Computed values

Crystal, Case, Functional, Remark, Result
oxidative attack by aqueous H₂O₂ on the Ge–H bond of the Ge model cluster Ge(GeH₃)₃-H, "single-step oxidation in 1 M etchant, 3 extra water molecules treated explicitly", ωB97M-V/SMD//B3LYP-D4, "this method missed its lab check; B3LYP-D4 and ωB97M-V disagree, so the saddle may be misplaced; probably too high, as this functional overestimates saddles with a long O-O bond; ωB97M-V's barriers for Ge and SiGe are far above those from measured etch rates", "effective activation Gibbs energy at 25 °C (maximum rise above the lowest preceding minimum, reactants included) 152.2 kJ/mol; log₁₀(k_TST/s⁻¹) per bond (25 °C, [etchant] = 1 M) -13.9; decimal logarithm of the second-order Eyring rate coefficient per bond in dm³ mol⁻¹ s⁻¹ at 25 °C and infinite dilution -13.9"
reaction of the HF₂⁻ anion with Hf(OH)₃–OHf(OH)₃ (model compound for HfO₂) that cleaves the Hf–O linkage in water, "1 further explicit water, etchant at 1 mol/L, a path on which the metal first binds the new group", ωB97M-V/C-PCM//B3LYP-D4, "this method missed its lab check; the metal has fewer neighbors than in many solids, so may react far more easily than its film; the metal may hold too few waters; with so few waters the separated reactants lie too high, so the etchant seems too reactive; ωB97M-V's barriers on metals are below measured ones; forms with a further bridge, which can be much lower, were left out", "effective activation Gibbs energy at 25 °C (maximum rise above the lowest preceding minimum, reactants included) 74.5 kJ/mol; log₁₀(k_TST/s⁻¹) per bond (25 °C, [etchant] = 1 M) -0.3"
reaction of the OH⁻ anion with Ga(OH)₂(H₂O)–PH₂ (model compound for GaP) that cleaves the Ga–P linkage in water, "no further explicit waters, etchant at 1 mol/L, an alternative to the lowest path found, hydrolysis", LC-ωPBE-D3(BJ)/SMD//B3LYP-D4, "this method missed its lab check; the metal has fewer neighbors than in many solids, so may react far more easily than its film; the metal may hold too few waters; with so few waters the separated reactants lie too high, so the etchant seems too reactive; ωB97M-V's barriers on metals are below measured ones", "effective activation Gibbs energy at 25 °C (maximum rise above the lowest preceding minimum, reactants included) 112.8 kJ/mol"
reaction in which aqueous F⁻ cleaves the Si-H bond of SiHF₂-H, "3 added explicit waters, c(etchant) = 1 mol/L, along the associative path", LC-ωPBE-D3(BJ)/SMD//B3LYP-D4, this method missed its lab check, "effective activation Gibbs energy at 25 °C (maximum rise above the lowest preceding minimum, reactants included) 90.5 kJ/mol; log₁₀(k_TST/s⁻¹) per bond (25 °C, [etchant] = 1 M) -3.1"
"the aqueous cleavage of the Si-O bond of Si-OH at a corner of the cage Si4O6, whose other corners bear H (a cluster model of SiO2) by H3PO4", "3 further explicit waters, etchant at 1 mol/L, associative path", PBE0-D3(BJ)/SMD//B3LYP-D4, this method missed its lab check, "effective activation Gibbs energy at 25 °C (maximum rise above the lowest preceding minimum, reactants included) 50.0 kJ/mol; log₁₀(k_TST/s⁻¹) per bond (25 °C, [etchant] = 1 M) 4.0"
aqueous cleavage of the B-O bond of B(OH)2-OPO(OH)2 (a cluster model of borophosphosilicate glass) by HF, "3 added explicit waters, c(etchant) = 1 mol/L, along the associative path", PBE0-D3(BJ)/SMD//B3LYP-D4, this method missed its lab check, "effective activation Gibbs energy at 25 °C (maximum rise above the lowest preceding minimum, reactants included) 33.4 kJ/mol; log₁₀(k_TST/s⁻¹) per bond (25 °C, [etchant] = 1 M) 6.9"
"aqueous cleavage of the Zn-O bond of Zn(OH)(H2O)2-OGa(OH)2(H2O) (a cluster model of an oxide of In, Ga, Zn or Sn, such as IGZO or ITO) by H2O2 (keeping its O-O bond)", "with 3 more explicit water molecules and 1 mol dm⁻³ etchant, entering group attaches to the metal first, not the most favourable route found", ωB97M-V/SMD//B3LYP-D4, "this method missed its lab check; the metal has fewer neighbors than in many solids, so may react far more easily than its film; the metal may hold too few waters; ωB97M-V's barriers on metals are below measured ones; forms with a further bridge, which can be much lower, were left out", "effective activation Gibbs energy at 25 °C (maximum rise above the lowest preceding minimum, reactants included) 20.1 kJ/mol"
aqueous cleavage of the Si-O bond of Si(CH3)3-OSiH3 (a cluster model of a low-k organosilicate) by H2O2 (keeping its O-O bond), "3 added explicit waters, c(etchant) = 1 mol/L, along the associative path", LC-ωPBE-D3(BJ)/SMD//B3LYP-D4, this method missed its lab check, "effective activation Gibbs energy at 25 °C (maximum rise above the lowest preceding minimum, reactants included) 140.3 kJ/mol; log₁₀(k_TST/s⁻¹) per bond (25 °C, [etchant] = 1 M) -11.8"
Si-Si bond cleavage in SiH(SiH₃)₂-SiH₃ (a cluster model of silicon) by F⁻ in aqueous solution, "adduct-free direct pathway, 1 M etchant, 3 added explicit waters", r2SCAN-D4/SMD//B3LYP-D4, this method missed its lab check, "effective activation Gibbs energy at 25 °C (maximum rise above the lowest preceding minimum, reactants included) 127.2 kJ/mol; log₁₀(k_TST/s⁻¹) per bond (25 °C, [etchant] = 1 M) -9.5"
aqueous-phase hydrolysis of the Ga-N linkage by H₃O⁺ in the Ga(OH)₂(H₂O)-NH₂ cluster representing GaN, "microsolvated by 3 additional H2O, c(etchant) = 1 mol/L, bond hydrolysis", ωB97M-V/SMD//B3LYP-D4, "this method missed its lab check; the metal has fewer neighbors than in many solids, so may react far more easily than its film; the metal may hold too few waters; ωB97M-V's barriers on metals are below measured ones", "effective activation Gibbs energy at 25 °C (maximum rise above the lowest preceding minimum, reactants included) 41.6 kJ/mol; log₁₀(k_TST/s⁻¹) per bond (25 °C, [etchant] = 1 M) 5.5"
aqueous cleavage of the Si-C bond of Si(OH)3-CH2SiH3 (a cluster model of SiC or SiCO) by water (helped by ethylenediamine), "3 added explicit waters, c(etchant) = 1 mol/L, along the associative path", LC-ωPBE-D3(BJ)/SMD//B3LYP-D4, this method missed its lab check, "effective activation Gibbs energy at 25 °C (maximum rise above the lowest preceding minimum, reactants included) 129.1 kJ/mol; log₁₀(k_TST/s⁻¹) per bond (25 °C, [etchant] = 1 M) -9.8"
Sc–N bond cleavage in Sc(OH)₂(H₂O)-NHSc(OH)₂(H₂O) (a cluster model of ScN) by HF together with H₃O⁺ in aqueous solution, "pathway with the new ligand coordinating to the metal first, 3 additional explicit waters, preformed etchant complex at 1 mol/L", PBE0-D3(BJ)/SMD//B3LYP-D4, "this method missed its lab check; rough, as its top isn't a saddle; the metal has fewer neighbors than in many solids, so may react far more easily than its film; the metal may hold too few waters; ωB97M-V's barriers on metals are below measured ones; forms with a further bridge, which can be much lower, were left out", "effective activation Gibbs energy at 25 °C (maximum rise above the lowest preceding minimum, reactants included) 62.9 kJ/mol; log10 k (Eyring, per bond, k in s⁻¹, 25 °C, 1 M preassociated etchant) 1.8"
the aqueous cleavage of the Ge-N bond of Ge(OH)3-NHGeH3 (a cluster model of germanium oxynitride) by acid hydrolysis with H3O⁺, "3 further explicit waters, etchant at 1 mol/L, associative path", ωB97M-V/SMD//B3LYP-D4, this method missed its lab check, "effective activation Gibbs energy at 25 °C (maximum rise above the lowest preceding minimum, reactants included) 48.1 kJ/mol; log₁₀(k_TST/s⁻¹) per bond (25 °C, [etchant] = 1 M) 4.4; decimal logarithm of the second-order Eyring rate coefficient per bond in dm³ mol⁻¹ s⁻¹ at 25 °C and infinite dilution 7.0"
"the aqueous cleavage of the In-O bond of In(OH)2(H2O)-OZn(OH)(H2O)2 (a cluster model of an oxide of In, Ga, Zn or Sn, such as IGZO or ITO) by HCl", "3 further explicit waters, etchant at 1 mol/L, its parts already together, a path on which the metal first binds the new group", PBE0-D3(BJ)/SMD//B3LYP-D4, "this method missed its lab check; the metal has fewer neighbors than in many solids, so may react far more easily than its film; the metal may hold too few waters; ωB97M-V's barriers on metals are below measured ones; forms with a further bridge, which can be much lower, were left out", "effective activation Gibbs energy at 25 °C (maximum rise above the lowest preceding minimum, reactants included) 25.1 kJ/mol; log10 k (Eyring, per bond, k in s⁻¹, 25 °C, 1 M preassociated etchant) 8.4"
ethylenediamine-assisted hydrolysis of the Si–O bond in Si(OH)₂F-OSi(OH)₃ (SiO₂ cluster model) in aqueous solution, "3 added explicit waters, c(etchant) = 1 mol/L, along the associative path", r2SCAN-D4/SMD//B3LYP-D4, this method missed its lab check, "effective activation Gibbs energy at 25 °C (maximum rise above the lowest preceding minimum, reactants included) 48.3 kJ/mol; log₁₀(k_TST/s⁻¹) per bond (25 °C, [etchant] = 1 M) 4.3"
Si-Si bond cleavage in Si(OH)₃-SiH₃ (a cluster model of silicon) by F⁻ in aqueous solution, "3 added explicit waters, c(etchant) = 1 mol/L, along the associative path", r2SCAN-D4/SMD//B3LYP-D4, this method missed its lab check, "effective activation Gibbs energy at 25 °C (maximum rise above the lowest preceding minimum, reactants included) 46.4 kJ/mol; log₁₀(k_TST/s⁻¹) per bond (25 °C, [etchant] = 1 M) 4.7"
the aqueous cleavage of the Si-O bond of Si(CH3)3-OSiH3 (a cluster model of a low-k organosilicate) by OH⁻, "3 further explicit waters, etchant at 1 mol/L, associative path", ωB97M-V/SMD//B3LYP-D4, this method missed its lab check, "effective activation Gibbs energy at 25 °C (maximum rise above the lowest preceding minimum, reactants included) 71.2 kJ/mol; log₁₀(k_TST/s⁻¹) per bond (25 °C, [etchant] = 1 M) 0.3; decimal logarithm of the second-order Eyring rate coefficient per bond in dm³ mol⁻¹ s⁻¹ at 25 °C and infinite dilution 0.3"
In–N bond cleavage in In(OH)F(H₂O)-NHIn(OH)₂(H₂O) (a cluster model of InN) by HF together with H₃O⁺ in aqueous solution, "pathway with the new ligand coordinating to the metal first, 3 additional explicit waters, preformed etchant complex at 1 mol/L", ωB97M-V/C-PCM//B3LYP-D4, "this method missed its lab check; the metal has fewer neighbors than in many solids, so may react far more easily than its film; the metal may hold too few waters; ωB97M-V's barriers on metals are below measured ones; forms with a further bridge, which can be much lower, were left out", "effective activation Gibbs energy at 25 °C (maximum rise above the lowest preceding minimum, reactants included) 85.9 kJ/mol; log10 k (Eyring, per bond, k in s⁻¹, 25 °C, 1 M preassociated etchant) -2.3"
"aqueous reaction Si(NH₂)₂F-NHSiH₃ + OH⁻ (Si–N scission, SiN_x cluster model)", "4 added explicit waters, c(etchant) = 1 mol/L, along the associative path", LC-ωPBE-D3(BJ)/SMD//B3LYP-D4, this method missed its lab check; ωB97M-V's Si-N barriers are far below those from measured etch rates, "effective activation Gibbs energy at 25 °C (maximum rise above the lowest preceding minimum, reactants included) 57.4 kJ/mol; log₁₀(k_TST/s⁻¹) per bond (25 °C, [etchant] = 1 M) 2.7"
the aqueous cleavage of the Si-H bond of Si(SiH3)(NH2)(OH)-H (a cluster model of silicon with nitrogen) by HF2⁻, "3 further explicit waters, etchant at 1 mol/L, associative path", DLPNO-CCSD(T)/CBS//B3LYP-D4 plus ωB97M-V/SMD solvation, "this method missed its lab check; probably overstates the barrier, as another protonated group would leave first", "effective activation Gibbs energy at 25 °C (maximum rise above the lowest preceding minimum, reactants included) 80.3 kJ/mol; log₁₀(k_TST/s⁻¹) per bond (25 °C, [etchant] = 1 M) -1.3"
"reaction Si(SiH₃)F₂-SiH₃ + H2O (Si-Si cleavage, aqueous, Si cluster model)", "alt. to lowest path found, associative mechanism, pure H₂O, 3 additional explicit H₂O", DLPNO-CCSD(T)/CBS//B3LYP-D4 plus ωB97M-V/SMD solvation, this method missed its lab check, "effective activation Gibbs energy at 25 °C (maximum rise above the lowest preceding minimum, reactants included) 95.5 kJ/mol"
"aqueous reaction Si(NHSiH₃)₃-NH₂ + OH⁻ (Si–N scission, SiN_x cluster model)", "3 added explicit waters, c(etchant) = 1 mol/L, along the associative path", r2SCAN-D4/SMD//B3LYP-D4, this method missed its lab check; ωB97M-V's Si-N barriers are far below those from measured etch rates, "effective activation Gibbs energy at 25 °C (maximum rise above the lowest preceding minimum, reactants included) 50.5 kJ/mol; log₁₀(k_TST/s⁻¹) per bond (25 °C, [etchant] = 1 M) 3.9"
the aqueous cleavage of the Sc-O bond of Sc(OH)F(H2O)-OSc(OH)2(H2O) (a cluster model of Sc2O3) by F⁻, "3 further explicit waters, etchant at 1 mol/L, a path on which the metal first binds the new group", ωB97M-V/C-PCM//B3LYP-D4, "this method missed its lab check; the metal has fewer neighbors than in many solids, so may react far more easily than its film; the metal may hold too few waters; ωB97M-V's barriers on metals are below measured ones; forms with a further bridge, which can be much lower, were left out", "effective activation Gibbs energy at 25 °C (maximum rise above the lowest preceding minimum, reactants included) 64.1 kJ/mol; log₁₀(k_TST/s⁻¹) per bond (25 °C, [etchant] = 1 M) 1.6"
Si-Si bond cleavage in SiH(SiH₃)F-SiH₃ (a cluster model of silicon) by OH⁻ in aqueous solution, "3 additional explicit waters, etchant concentration 1 mol/L, associative mechanism, alternative to the lowest-energy path located", DLPNO-CCSD(T)/CBS//B3LYP-D4 plus ωB97M-V/SMD solvation, this method missed its lab check, "effective activation Gibbs energy at 25 °C (maximum rise above the lowest preceding minimum, reactants included) 42.2 kJ/mol"